Crystal, System, Method, Remark, Result
clean Cu(111), "C atom (in C4H12N2Ti; bonded to 3 H and N; C-N 1.45 Å) of the adsorbed product of the step Ti(NMe2)3* → Ti(NMe2)2* + NMe2* (earlier: Ti(NMe2)4 dissociates at its bond to NMe2), θ = 1.14 nm⁻²", r²SCAN ΔSCF on r²SCAN+rVV10 geometries, not checked against measurements; the product may have lower forms, "core-level C 1s binding-energy shift (relative to C bonded to 3 H and N in gaseous Ti(NMe2)4, a mean over 8 such atoms, after adding the adsorbate-free surface's work function) 0.01 eV; initial-state part of the C 1s shift (relative to C bonded to 3 H and N in gaseous Ti(NMe2)4, a mean over 8 such atoms, after adding the adsorbate-free surface's work function) 2.13 eV; final-state (screening) part of the C 1s shift (relative to C bonded to 3 H and N in gaseous Ti(NMe2)4, a mean over 8 such atoms, after adding the adsorbate-free surface's work function) -2.12 eV"
GaF₃(011̄2) at its fivefold site, "reaction Ga* + F* + Hdmae(g) → Ga(dmae)* + HF(g) (dmae = 2-dimethylaminoethoxide) at a top Ga atom (originally bonded to 5 F), lateral cell area of 2.01 nm²", r²SCAN+rVV10, not checked against measurements, reaction energy of the ligand's uptake -1.55 eV